Calculated properties

With RPBE//rev-vdW-DF2, we obtain for the SiH2I/NiSi(111) adsorption system (Ni/Si-terminated, precovered with 2.6 Si atoms nm⁻²) (slab cell with a surface area of 1.16 nm²) (remark: the same calculation in rev-vdW-DF2 missed its lab check on clean surfaces) a formation energy referenced to gas-phase SiH4, HI and H2 of -0.88 eV and a shift in adsorption energy vs. the clean surface (positive if weaker) of 0.28 eV.
Calculations on Zn(hfac) adsorbed on Cu(111) (hfac: hexafluoroacetylacetonate) with RPBE//rev-vdW-DF2 (remark: the same calculation in rev-vdW-DF2 missed its lab check) yield a formation energy with Zn(s), H2O(g), CH4(g), HF(g) and H2(g) as reference species of 10.54 eV.
With r2SCAN+rVV10//rev-vdW-DF2, we obtain for cyclo[CH(SiCl)CHCHCHCH] adsorbed on Si-terminated C54-TiSi2(111) (remark: the same calculation in rev-vdW-DF2 missed its lab check; some starts fell apart, so it may be short-lived) a reaction energy of formation from gaseous HCl, SiH4, CH4 and H2 of 5.17 eV.
Calculations on CH2NH2 adsorbed on Al-terminated γ-TiAl(110) with r2SCAN+rVV10//rev-vdW-DF2 (remark: the same calculation in rev-vdW-DF2 missed its lab check; the slab's lower magnetic state isn't used) yield a formation energy referenced to gas-phase CH4, NH3 and H2 of 0.70 eV.
With HSE06 (relaxed in HSE06), we obtain for fluorine interstitial defect in amorphous In-Ga-Zn oxide of metal composition In:Ga:Zn = 2:1:3 (fluoride site in the -1 state, F bound to 2 Zn (2.00, 2.23 Å), EF at the CB edge, ref. ½F2) (remark: a learned potential made the glass; not checked against measurements; one site in one model) an energy required to form the defect in charge state -1 of -2.96 eV.
With rev-vdW-DF2, we obtain for CH2CHC(O)CHCHCHC adsorbed on Rh(111) (remark: this method missed its lab check) a formation energy referenced to gas-phase CH4, H2O and H2 of 6.27 eV.
Calculations on a peroxide-type STH defect (q = +2) in a-InGaZnO4 (in a few-Å radius around an O site at the VB edge (original nearest neighbors Ga 1.87 Å, Zn 1.94 Å, Zn 2.07 Å), EF at the CB edge, perfect film as reference) with HISS (remark: a learned potential made the glass; not checked against measurements, and a related check on crystals missed; one site in one model) yield an energy required to form the defect in charge state +2 of 3.88 eV.
Calculations on fluorine interstitial defect in amorphous In-Ga-Zn oxide of metal composition In:Ga:Zn = 2:3:1 (fluoride site in the -1 state, F–cation distances 1.99 Å (Zn) and 2.22 Å (In), EF at the CB edge, ref. ½F2) with DFT-HSE06 (remark: a learned potential made the glass; not checked against measurements; one site in one model) yield an energy required to form the defect in charge state -1 of -3.07 eV.
With r2SCAN+rVV10//rev-vdW-DF2, we obtain for CH2C(C)C(C)CHCHC adsorbed on the Ru (0001) facet (remark: the same calculation in rev-vdW-DF2 missed its lab check) a formation energy ΔEf with respect to gaseous CH4 and H2 of 8.40 eV.
Calculations on self-trapped holes (a peroxide at charge +2) in amorphous In-Ga-Zn oxide (In:Ga:Zn = 1:1:2) (on atoms within a few Å of an O site at the top of the valence band, originally bonded to Zn at 1.88 Å, Zn at 1.90 Å, Zn at 1.91 Å, Fermi level at the conduction band minimum, against the perfect film) with DFT-r2SCAN (remark: a learned potential made the glass; not checked against measurements, and a related check on crystals missed; one site in one model; includes a lasting rearrangement of the glass; the holes would rather be in the valence band) yield an energy required to form the defect in charge state +2 of 3.22 eV.
Calculations on W(CH3C(CH2)(CH3)N)((CH3)3CN) adsorbed on Si-terminated tetragonal WSi2(112) with r2SCAN+rVV10//rev-vdW-DF2 (remark: the same calculation in rev-vdW-DF2 missed its lab check) yield an E_f (vs. W(s), CH4(g), NH3(g), H2(g)) of 4.57 eV.
With DFT-HSE06, we obtain for hydrogen interstitial close to the amorphous Al2O3/amorphous InGa3Zn2O8 interface (on the a-InGa3Zn2O8 side, 0.6 Å from interface 1, bonds: 1 O at charge +1, 1 Zn at charge -1, Fermi level at the valence band maximum of a-InGa3Zn2O8, chemical potential from H2 molecules) (remark: one site in one model; not checked against measurements) a formation energy of the 0 charge state of 2.32 eV and a formation energy of the -1 charge state of 3.94 eV.
Calculations on Cl_O in amorphous In-Ga oxide (In:Ga = 3:1) (O site, d(O–Ga) = 1.89, 1.98 Å and d(O–In) = 2.15, 2.45 Å in the defect-free cell, EF = E_CBM, chemical potentials from ½Cl2 and ½O2) with DFT-HSE06 (remark: a learned potential made the glass; not checked against measurements; one site in one model; the ion has left its site, so it's more like an interstitial near a neutral vacancy; includes a lasting rearrangement of the glass) yield an energy required to form the defect in charge state -1 of 5.31 eV.
Calculations on a Si vacancy near the interface of SiO2 on Si(001) under 1.5% biaxial tension (in Si, d = 7.6 Å from interface 1, site CN = 4 (Si), EF − EV(Si) = 0, referenced to Si) with HISS (remark: one site in one model; not checked against measurements) yield a formation energy of the +2 charge state of 4.49 eV, a formation energy of the +1 charge state of 4.24 eV, a formation energy of the 0 charge state of 4.62 eV and a formation energy of the -1 charge state of 5.33 eV.
Calculations on N on O's site in amorphous In-Ga oxide (In:Ga = 2:1) (at an O site originally bonded to Ga at 1.87 Å, Ga at 1.89 Å, In at 2.41 Å, In at 2.47 Å, Fermi level at the conduction band minimum, against ½N2 and ½O2) with HISS (remark: a learned potential made the glass; not checked against measurements, and a related check on crystals missed; one site in one model) yield an energy required to form the defect in charge state +1 of 6.42 eV and an energy required to form the defect in charge state -1 of 2.77 eV.
Calculations on Al(N(CH3)2) adsorbed on Mo(110) with RPBE//rev-vdW-DF2 (remark: the same calculation in rev-vdW-DF2 missed its lab check) yield an E_f (vs. Al(s), CH4(g), NH3(g), H2(g)) of 1.49 eV.
Calculations on Pt(cod) adsorbed on Pt(111) (cod: 1,5-cyclooctadiene) with rev-vdW-DF2 (remark: this method missed its lab check) yield an E_f [reference phases: Pt(s), CH4(g), H2(g)] of 6.01 eV.
Calculations on Ta(CH3NCH2)(N(CH3)2)4 adsorbed on N-terminated ε-TaN(10-11) with optB88-vdW//rev-vdW-DF2 (remark: the same calculation in rev-vdW-DF2 missed its lab check; some starts fell apart, so it may be short-lived) yield an E_f (vs. Ta(s), CH4(g), NH3(g), H2(g)) of 4.86 eV.
Calculations on chlorine interstitial (Cl_i) in amorphous In-Ga oxide with In:Ga = 1:1 (at a site where it relaxes in charge state -1 to a chloride ion with one Cl–Ga bond of 2.51 Å and two Cl–In bonds of 2.74 and 2.79 Å, Fermi level at the CBM, relative to ½Cl2) with DFT-r2SCAN (remark: a learned potential made the glass; not checked against measurements; one site in one model) yield an energy required to form the defect in charge state -1 of -0.57 eV.
Calculations on CH3CCH2/Al3Ti(110) (Al-terminated) with r2SCAN+rVV10//rev-vdW-DF2 (remark: the same calculation in rev-vdW-DF2 missed its lab check) yield a formation energy ΔEf with respect to gaseous CH4 and H2 of 3.17 eV.
With optB88-vdW//rev-vdW-DF2, we obtain for CH3NC adsorbed on the Co (0001) facet (remark: the same calculation in rev-vdW-DF2 missed its lab check) a formation energy referenced to gas-phase CH4, NH3 and H2 of 2.32 eV.
With rev-vdW-DF2, we obtain for atomic Cu adsorbed on Al-terminated θ-CuAl2(001) precovered with 15.7 Al per nm² (slab cell with a surface area of 1.46 nm²) (remark: this method missed its lab check on clean surfaces; the surface itself rearranges; an adsorbed state may be short-lived) a formation energy, Cu(s) reference of -0.26 eV and a shift in adsorption energy vs. the clean surface (positive if weaker) of -0.66 eV.
Calculations on Ta(C2H5)Br4/Al3Ta(110) (Al-terminated) with r2SCAN+rVV10//rev-vdW-DF2 (remark: the same calculation in rev-vdW-DF2 missed its lab check) yield an E_f (vs. Ta(s), HBr(g), CH4(g), H2(g)) of -4.05 eV.
Calculations on interstitial O in amorphous Ga-Zn oxide (Ga:Zn = 1:2) (at a site where it rests at charge 0 as a peroxide ion, with O bonded to Zn at 1.92 Å, Zn at 2.08 Å, and O bonded to Ga at 1.88 Å, Zn at 2.03 Å, Fermi level at the conduction band minimum, against ½O2) with DFT-HSE06 (remark: a learned potential made the glass; not checked against measurements, and a related check on crystals missed; one site in one model) yield an energy required to form the defect in charge state 0 of 0.95 eV.